DFT results

1. ZrPtGe$_2$ (Pmn2$_1$): r2SCAN+SOC near-Fermi-level density of states (DOS, window half-width ≈ 0.2 eV) 0.358 states/eV per atom
2. 2H-AgCoO$_2$, (11$\bar{2}$0)-oriented surface, 7.2 Å film: MACE-MPA-0 (machine-learned potential) surface energy 0.95 J/m^2
3. HfMoN$_2$ (P$\bar{6}$m2), (11$\bar{2}$0)-oriented surface, 10.8 Å film: DFT-PBEsol work function Φ 3.21 eV
4. Pt$_2$Ni$_3$, (100)-oriented film, about 8 Å thick ({211} on the underlying cubic axes): DFT (LDA) near-Fermi-level density of states (DOS, window half-width ≈ 0.2 eV) 1.686 states/eV per atom, near-E$_F$ spin polarization -60.85 %, maximum spin magnetic moment on a single atom 0.803 Bohr magnetons
5. krutaite (CuSe$_2$), (001)-oriented surface, 9.1 Å film: DFT-PBEsol near-Fermi-level density of states (DOS, window half-width ≈ 0.2 eV) 0.664 states/eV per atom
6. TlGaSeTe (P-3m1), sheet, 3 layers: DFT (LDA) near-Fermi-level density of states (DOS, window half-width ≈ 0.2 eV) 0.139 states/eV per atom
7. hexagonal La$_2$O$_3$, point defect N$_{O}$ (6-fold site), 1 in 18: PBE0@PBE (remark: doubtful) calculated largest gap near E$_F$ 2.656 eV; vs expt.: undoped La2O3 (P-3m1): band gap 6.0 eV (approximate)
8. CuSn3O4, sheet: PBE+D3(BJ) (remark: doubtful: it includes the strain energy of another functional's geometry) mixing enthalpy ΔH$_{mix}$ with respect to SnO and CuO in the same 2D structure 9.505 meV atom⁻¹
9. SrAu$_2$Ge$_2$ (Fmmm): DFT-r2SCAN near-Fermi-level density of states (DOS, window half-width ≈ 0.4 eV) 0.323 states/eV per atom
10. MgPb (R$\bar{3}$m), (11$\bar{2}$0)-oriented surface, 5.3 Å film: DFT-PBE mean NN distance 3.106 angstrom, extent of the slab's atomic coordinates along the surface normal 3.321 angstrom, minimum atomic pair distance r$_{min}$ 3.080 angstrom
11. TlAs (F$\bar{4}$3m), (110)-oriented surface, 11.2 Å film: DFT-PBEsol E$_{vac}$ − E$_{CBM}$ 4.50 eV
12. BN (Fmm2), nanosheet, 1 layer: optB88-vdW ionization energy 6.04 eV
13. V3Co (Pm-3n), neutral Co vacancy, 32-atom cell: DFT-PBEsol average outward breathing displacement of the defect's nearest neighbours 0.012 angstrom, largest displacement magnitude among host-lattice atoms 0.015 angstrom
14. α-Co, (10$\bar{1}$0)-oriented surface, 13.0 Å film: PW91 near-Fermi-level density of states (DOS, window half-width ≈ 0.2 eV) 0.938 states/eV per atom, near-E$_F$ spin polarization -66.08 %, maximum spin magnetic moment on a single atom 1.841 Bohr magnetons
15. Cr$_2$I$_5$Br, nanosheet: DFT-r2SCAN (remark: doubtful: it includes the strain energy of another functional's geometry) mixing enthalpy ΔH$_{mix}$ with respect to CrI$_3$ and CrBr$_3$ in the same 2D structure 4.139 meV atom⁻¹
16. BSb, point defect Ge$_{B}$ in a sheet, 1 in 16: DFT-PBE cell spin magnetic moment 0.969 Bohr magnetons, maximum spin magnetic moment on a single atom 0.057 Bohr magnetons